DFT results

An O atom (neighbours Ga at 1.81 Å (which has 4 O), Zn at 1.86 Å (3 O), In at 2.44 Å (4 O); 3.69 Å from the defect) at an O vacancy holding one H (charge -1; as H on metal; the missing O was bonded to 2 In and 1 Ga; nearest metals Ga at 1.7 Å, In at 2.6 Å, Ga at 3.2 Å, Zn at 3.3 Å and In at 3.5 Å) in InGaZnO4 (amorphous, low density, 4.75 g/cm³) was studied in HSE06 ΔSCF on r2SCAN geometries (remark: not checked against measurements; a learned potential made the glass; it may ionize in a larger cell; metals trap two of the electrons, and in HSE06 such forms are almost never as stable as charge +1; without the cell's charged background, about 0.2 eV higher per unit of positive charge), where its O 1s BE shift vs. mean O BE of the defect-free film equals -1.00 eV.